Calculations on AsHSe<sub>2</sub> (No. 2) with r²SCAN+rVV10 shifted to the HSE06 gap yield a principal refractive index at 589 nm (21° from a) of 3.42, a n at 589 nm along the indicatrix axis 5° from the crystallographic c axis of 3.21 and a refractive index at 589 nm in a direction 21° from the b axis of 3.49.
With r²SCAN+rVV10 shifted to the HSE06 gap, we obtain for CH<sub>5</sub>N<sub>3</sub> (No. 19) a refractive index along the a axis at 589 nm of 1.75, an index of refraction for b-polarized light (589 nm) of 1.75 and a refractive index n<sub>c</sub> at 589 nm of 1.56.
With r²SCAN shifted to the HSE06 gap, we obtain for NaMnSb (No. 129) a n<sub>⊥c</sub> (λ = 589 nm) of 3.81 and a refractive index n<sub>c</sub> at 589 nm of 3.61.
With r²SCAN+rVV10 shifted to the HSE06 gap, we obtain for C<sub>26</sub>H<sub>20</sub>O<sub>4</sub> (No. 2) a refractive index at 589 nm in a direction 45° from the b axis of 1.76, a n at 589 nm along the indicatrix axis 27° from the crystallographic c axis of 1.80 and a principal refractive index at 589 nm (34° from a) of 1.92.
Calculations on zirconium nitride fluoride (No. 166) with r²SCAN shifted to the HSE06 gap yield a n<sub>⊥c</sub> (λ = 589 nm) of 2.47 and a refractive index n<sub>c</sub> at 589 nm of 2.30.
Calculations on Rb<sub>3</sub>K<sub>3</sub>PuBr<sub>8</sub> (No. 166) with r²SCAN+rVV10 shifted to the HSE06 gap yield a n<sub>⊥c</sub> (λ = 589 nm) of 1.84 and a refractive index n<sub>c</sub> at 589 nm of 1.85.
Calculations on hexagonal triberyllium dinitride with r²SCAN shifted to the HSE06 gap yield a n<sub>⊥c</sub> (λ = 589 nm) of 2.03 and a refractive index n<sub>c</sub> at 589 nm of 2.20.
With r²SCAN+rVV10 shifted to the HSE06 gap, we obtain for C<sub>9</sub>H<sub>7</sub>N<sub>5</sub> (No. 2) a n at 589 nm along the indicatrix axis 53° from the crystallographic c axis of 1.64, a principal refractive index at 589 nm (26° from a) of 1.86 and a refractive index at 589 nm in a direction 35° from the b axis of 2.01.
With r²SCAN+rVV10 shifted to the HSE06 gap, we obtain for NaTlCeS<sub>3</sub> (No. 11) an index of refraction for b-polarized light (589 nm) of 2.96, a n at 589 nm along the indicatrix axis 27° from the crystallographic c axis of 3.04 and a principal refractive index at 589 nm (30° from a) of 3.23.
Calculations on NaGaP<sub>2</sub>Se<sub>6</sub> (No. 163) with r²SCAN+rVV10 shifted to the HSE06 gap yield a n<sub>⊥c</sub> (λ = 589 nm) of 3.19 and a refractive index n<sub>c</sub> at 589 nm of 2.60.
Calculations on ZnAl<sub>2</sub>Se<sub>2</sub>S<sub>2</sub> (No. 5) with r²SCAN shifted to the HSE06 gap yield a refractive index along the a axis at 589 nm of 2.36, an index of refraction for b-polarized light (589 nm) of 2.37 and a refractive index along c* at a wavelength of 589 nm of 2.39.
Calculations on K<sub>2</sub>Na<sub>2</sub>CeO<sub>4</sub> (No. 12) with r²SCAN shifted to the HSE06 gap yield a n at 589 nm along the indicatrix axis 26° from the crystallographic c axis of 1.75, an index of refraction for b-polarized light (589 nm) of 1.83 and a principal refractive index at 589 nm (63° from a) of 1.90.
With r²SCAN+rVV10 shifted to the HSE06 gap, we obtain for C<sub>10</sub>H<sub>10</sub>N<sub>8</sub>Ni (No. 2) a principal refractive index at 589 nm (39° from a) of 1.67, a refractive index at 589 nm in a direction 53° from the b axis of 1.89 and a n at 589 nm along the indicatrix axis 16° from the crystallographic c axis of 2.05.
With r²SCAN+rVV10 shifted to the HSE06 gap, we obtain for C<sub>13</sub>H<sub>18</sub>N<sub>2</sub>O<sub>4</sub> (No. 9) a principal refractive index at 589 nm (30° from a) of 1.51, an index of refraction for b-polarized light (589 nm) of 1.88 and a n at 589 nm along the indicatrix axis 23° from the crystallographic c axis of 1.89.
Calculations on Na<sub>2</sub>CaUCl<sub>8</sub> (No. 10) with r²SCAN+U shifted to the HSE06 gap yield a principal refractive index at 589 nm (37° from a) of 1.66, an index of refraction for b-polarized light (589 nm) of 1.70 and a n at 589 nm along the indicatrix axis 40° from the crystallographic c axis of 1.71.
Calculations on Nd<sub>2</sub>Ta<sub>2</sub>O<sub>7</sub>Cl<sub>2</sub> (No. 12) with r²SCAN shifted to the HSE06 gap yield a n at 589 nm along the indicatrix axis 35° from the crystallographic c axis of 2.10, a principal refractive index at 589 nm (12° from a) of 2.12 and an index of refraction for b-polarized light (589 nm) of 2.14.
With r²SCAN+rVV10 shifted to the HSE06 gap, we obtain for K2NaAsCl6 (R-3) a n<sub>⊥c</sub> (λ = 589 nm) of 1.94 and a refractive index n<sub>c</sub> at 589 nm of 1.93.
Calculations on Ag<sub>2</sub>NCl<sub>3</sub> (No. 12) with r²SCAN+rVV10 shifted to the HSE06 gap yield a principal refractive index at 589 nm (35° from a) of 0.45, a n at 589 nm along the indicatrix axis 29° from the crystallographic c axis of 0.13 and an index of refraction for b-polarized light (589 nm) of 1.83.
With r²SCAN+rVV10 shifted to the HSE06 gap, we obtain for C<sub>18</sub>H<sub>16</sub>N<sub>2</sub>S<sub>3</sub> (No. 15) an index of refraction for b-polarized light (589 nm) of 1.87, a n at 589 nm along the indicatrix axis 47° from the crystallographic c axis of 1.88 and a principal refractive index at 589 nm (26° from a) of 2.05.
Calculations on SrBi<sub>2</sub>SnS<sub>6</sub> (No. 146) with r²SCAN shifted to the HSE06 gap+SOC yield a n<sub>⊥c</sub> (λ = 589 nm) of 3.83 and a refractive index n<sub>c</sub> at 589 nm of 3.80.
Calculations on Ra<sub>4</sub>CaU<sub>3</sub>O<sub>12</sub> (No. 12) with r²SCAN+U shifted to the HSE06 gap yield a principal refractive index at 589 nm (6° from a) of 2.08, a refractive index (589 nm, nearly ⊥ ab plane) of 2.42 and an index of refraction for b-polarized light (589 nm) of 2.57.
With r²SCAN shifted to the HSE06 gap, we obtain for KBi<sub>3</sub>O<sub>4</sub>I<sub>2</sub> (No. 38) a refractive index along the a axis at 589 nm of 2.53, an index of refraction for b-polarized light (589 nm) of 2.55 and a refractive index n<sub>c</sub> at 589 nm of 2.35.
Calculations on Dy<sub>3</sub>BeCrS<sub>7</sub> (No. 173) with r²SCAN shifted to the HSE06 gap yield a n<sub>⊥c</sub> (λ = 589 nm) of 2.89 and a refractive index n<sub>c</sub> at 589 nm of 3.07.
With r²SCAN shifted to the HSE06 gap, we obtain for AuCrS4 (P2/m) a principal refractive index at 589 nm (30° from a) of 3.35, a n at 589 nm along the indicatrix axis 29° from the crystallographic c axis of 3.98 and an index of refraction for b-polarized light (589 nm) of 4.21.
With r²SCAN shifted to the HSE06 gap, we obtain for Cs3EuSb2O6 (P-3m1) a n<sub>⊥c</sub> (λ = 589 nm) of 2.15 and a refractive index n<sub>c</sub> at 589 nm of 1.93.
With r²SCAN shifted to the HSE06 gap, we obtain for K<sub>4</sub>BaSi<sub>3</sub>O<sub>9</sub> (No. 40) a refractive index along the a axis at 589 nm of 1.60, an index of refraction for b-polarized light (589 nm) of 1.61 and a refractive index n<sub>c</sub> at 589 nm of 1.61.
With r²SCAN+rVV10 shifted to the HSE06 gap, we obtain for AuSbSe (No. 15) a refractive index along c* at a wavelength of 589 nm of 4.49, a refractive index along the a axis at 589 nm of 4.38 and an index of refraction for b-polarized light (589 nm) of 4.49.
Calculations on AgPuSe<sub>2</sub> (No. 113) with r²SCAN+rVV10 shifted to the HSE06 gap yield a n<sub>⊥c</sub> (λ = 589 nm) of 3.53 and a refractive index n<sub>c</sub> at 589 nm of 3.63.
Calculations on Bi<sub>2</sub>CrPaO<sub>6</sub> (No. 1) with r²SCAN+U shifted to the HSE06 gap yield a refractive index at 589 nm in a direction 34° from the b axis of 2.39, a principal refractive index at 589 nm (23° from a) of 2.51 and a n at 589 nm along the indicatrix axis 36° from the crystallographic c axis of 2.93.
Calculations on Cs<sub>3</sub>(B<sub>12</sub>H<sub>12</sub>)At (No. 166) with r²SCAN shifted to the HSE06 gap+SOC yield a n<sub>⊥c</sub> (λ = 589 nm) of 1.83 and a refractive index n<sub>c</sub> at 589 nm of 1.82.
With r²SCAN shifted to the HSE06 gap, we obtain for Ba<sub>3</sub>CdTi<sub>2</sub>O<sub>8</sub> (No. 164) a n<sub>⊥c</sub> (λ = 589 nm) of 1.94 and a refractive index n<sub>c</sub> at 589 nm of 2.05.
With r²SCAN+U shifted to the HSE06 gap, we obtain for CrZrVO6 (P42nm) a n<sub>⊥c</sub> (λ = 589 nm) of 2.96 and a refractive index n<sub>c</sub> at 589 nm of 3.09.